r2SCAN meta-GGA predicts that Fe2IrBe in P4/nmm has a K0 of 192 GPa.
r2SCAN+rVV10 predicts that the zinc beryllium selenide Zn2BeSe3 in Cmc21 has a calculated density of 5.08 g/cm³, a decomposition energy (negative if stable) of 10 meV atom⁻¹ and a cohesive energy per atom of 3.41 eV atom⁻¹.